compound, method, remark, shortest distance to an N atom at the most stable adsorption site [Å], "vertical distance above the outermost atom of the clean surface, at the minimum-energy site [Å]", Bader partial charge at the energetically preferred site [e], adatom spin moment magnitude (Hirshfeld) at the preferred adsorption site [μ_B]
single Co adatom on clean TiN(100), r2SCAN+rVV10, functionals disagree on its spin, 1.89, 1.75, -0.22, 2.41